Simulation summary

clean Mo(110), Si atom (in ClSi; bonded to Cl, and to 4 Mo of the surface) of reacted SiCl4 (split into ClSi (on Mo) and 3 × Cl (on Mo)), surface coverage 0.89 nm⁻² / r2SCAN ΔSCF on r2SCAN+rVV10 geometries (remark: not checked against measurements; other products may be lower) / XPS chemical shift of Si 2p3/2 vs. Si bonded to 4 Cl in SiCl4(g) (adsorbate-free surface work function added): -6.46 eV / initial-state Si 2p3/2 CLS vs Si bonded to 4 Cl in SiCl4(g), after adding Φ of the adsorbate-free surface: -2.98 eV / core-hole relaxation component of the silicon 2p3/2 binding energy shift relative to Si bonded to 4 Cl in an isolated SiCl4 molecule, vacuum-aligned by adding the work function of the adsorbate-free slab: -3.48 eV
reaction Ru(dmpd)2* + O* → Ru(dmpd)* + CH3C(CH2)CHC(CH2)(CH3)O* on Ru(10-15), dmpd: 2,4-dimethylpentadienyl / RPBE//rev-vdW-DF2 (remark: this method puts whole depositions too far uphill) / surface reaction energy ΔE, each adsorbate in its own cell: -0.90 eV
a-InGaZnO4 with OH coverage of 6.9 nm⁻², surface O atom (bonded to H and 2 Zn, and to Al of the adsorbate; donating an H bond to O; 1.3 Å below the adsorbate-free surface's top heavy atom) beside reacted AlEt3 (split into C4H10Al (on O) and C2H5 (on Ga)), surface coverage 0.86 nm⁻² / HSE06 ΔSCF on r2SCAN+rVV10 geometries (remark: its lab check passed, but had no case like this; one small patch, and a learned potential made the glass; the surface is metastable, as it has a lower form; other products may be lower) / O 1s core ionization energy (relative to the vacuum level of the surface with no adsorbate, calibrated using one experimental peak): 536.74 eV / O 1s binding energy shift relative to the substrate peak: 2.21 eV
LiNbO3-type LiTaO3, silicon interstitial (Si_i) / DFT-HSE06 (remark: the guest may have taken a host atom's site; this charge state isn't settled) / shortest Si–O separation, defect charge +4: 1.78 angstrom
O_i defect in amorphous Ga-Zn oxide, cation ratio Ga:Zn = 2:1, at a site where it rests at charge 0 as a peroxide ion, with O bonded to Ga at 1.86 Å, Ga at 1.92 Å, and O bonded to Ga at 2.04 Å, Zn at 2.11 Å, Fermi level at the conduction band minimum, against ½O2 / DFT-r2SCAN (remark: a learned potential made the glass; not checked against measurements, and a related check on crystals missed; a single hole may be bound too weakly; one site in one model; a lower form of another sort isn't counted; the holes would rather be in the valence band) / E^f (q = -1): -0.49 eV
diamond cubic Si (#227), iodine on a lattice site (I_Si), +1 charge state, excluding phonon scattering by free carriers / r2SCAN + T-matrix and Boltzmann transport (remark: this method missed its lab check on dopants that give free carriers; rough, as its electronic state depends on the k-points) / concentration of defects at which the phonon thermal conductivity at 300 K falls by 10%: 1.8e+18 cm⁻³ / concentration of defects at which the phonon thermal conductivity at 300 K falls by 50%: 3.8e+19 cm⁻³
Al_2 on single-layer MoS2, lowest-energy structure lying parallel to the surface / r2SCAN+rVV10 / d_min(Al-Al) in the cluster: 2.74 angstrom / min. distance to a surface sulfur atom: 2.45 angstrom / total Bader charge of the cluster: 1.71 e / Σm_Hirshfeld over the cluster atoms (spin only): 0.0 μB / adhesion energy relative to the free cluster frozen in its supported geometry (positive = bound): 1.79 eV
an adlayer of OH on Si-terminated ZrSi2(021) (axes c < a < b), 0.92 nm² cell / r2SCAN+rVV10//rev-vdW-DF2 (remark: not checked against measurements; the surface itself rearranges; lies above a mixture of thinner and denser layers in rev-vdW-DF2) / average formation energy per adsorbed species at 10.9 per square nanometre, relative to H2O and H2 in the gas phase: -1.26 eV
clean RuAl(110) surface, C atom (bonded to 3 H and Pt, and to Ru of the surface) of intact adsorbed Pt(MeCp)Me3, surface coverage 1.00 nm⁻² / PBEsol ΔSCF on r2SCAN+rVV10 geometries (remark: not checked against measurements; partly dissociated, with a bond stretched by over 18%; at best metastable, as a reacted form is lower) / C 1s core-level shift with respect to C bound to 3 H and Pt in gaseous Pt(MeCp)Me3 after adding the adsorbate-free surface's work function: -0.69 eV
zinc-blende BP (F-43m), Ge on P's site / DFT-r2SCAN / number of unpaired electrons in the 0 charge state: 1 / number of unpaired electrons in the -1 charge state: 0.0 / Ge site-projected magnetic moment inside the PAW augmentation sphere, defect charge 0: 0.07 μB
interstitial O2 in an amorphous In–Ga–Zn oxide with atomic ratio In:Ga:Zn = 1:2:1, site beside a cavity, triplet O2 when q = 0, no metal–O bond at either end / DFT-HSE06 (remark: a learned potential made the glass; not checked against measurements, and a related check on crystals missed; one site in one model) / transition level (0/2−) below Ec: 0.59 eV / acceptor level (0/−) below Ec: 0.79 eV / double acceptor level (−/2−) below Ec: 0.40 eV
anatase TiO2, defect pair of a nitrogen-for-oxygen substitution and the hydrogen interstitial (N_O–H_i), charge 0, atom: Ti with 5 O at 1.89 to 2.01 Å, 1 N at 2.00 Å and 1 H at 2.38 Å, 2.0 Å from the defect / r2SCAN ΔSCF (remark: such values missed their lab check, which had only other elements) / Ti 2p binding energy shift with respect to the pristine bulk: -0.32 eV / Ti 2p BE shift due to initial-state effects, relative to the perfect lattice: -0.26 eV / final-state contribution to the Ti 2p core-level shift relative to the perfect crystal: -0.06 eV
one HF molecule on free-standing pristine hexagonal bilayer SiO2, in its well within the opening / r2SCAN+rVV10 / in-plane dilation Δr of the opening, as the mean displacement of the closest atoms away from the guest: -0.08 angstrom / maximum atomic displacement Δr_max within the membrane: 0.18 angstrom / net spin magnetic moment μs: 0.00 μB
monoclinic HfO2 (#14), defect pair of a titanium-for-hafnium substitution and an oxygen vacancy defect (Ti_Hf–v_O), charge +1, spin 1/2, on the O site with 3 Hf at a mean 2.08 Å, about C1 symmetry, nucleus: O with 1 Ti at 2.12 Å and 3 Hf at 2.13 to 2.21 Å, 2.12 Å from the atom with the most spin / PBEsol on HSE06 geometries / isotropic ¹⁷O hyperfine constant A_iso: -3.93 MHz / oxygen-17 anisotropic hyperfine constant b, defined by A∥ = a + 2b: -2.63 MHz / eQV_zz/h at the ¹⁷O nucleus: 0.29 MHz / net spin within the atom's Voronoi cell: 0.016 electrons
gaseous ScH, name: scandium monohydride / binary-encounter-Bethe (BEB) theory on Hartree-Fock orbitals with an ωB97M-V threshold (remark: not checked against measurements; its ionization threshold is unsure; Hartree-Fock's electronic state may differ from DFT's; a ground state's spin is unsure; spin-contaminated) / total electron-impact ionization cross section at 8 eV: 0.758 Å² / total electron-impact ionization cross section at 10 eV: 1.55 Å² / total electron-impact ionization cross section at 12 eV: 2.50 Å² / total electron-impact ionization cross section at 15 eV: 3.63 Å² / total electron-impact ionization cross section at 20 eV: 4.78 Å² / total electron-impact ionization cross section at 30 eV: 5.66 Å²
transition state of the gas-phase reaction Ru(C6H6) + Si(NH2)4 → RuH(NHSi(NH2)3)(C6H6), triplet path; second reactant: a molecular model of an amino group; surface modeled: silicon nitride / ωB97X-D3(BJ) (remark: another of the model's groups binds in the highest saddle, which may lie too low) / magnitude of ν_imag: 1204 1/cm / total Hirshfeld charge of the reactant 1 fragment: 0.12 e / α minus β electron population on the first reactant's atoms: 1.60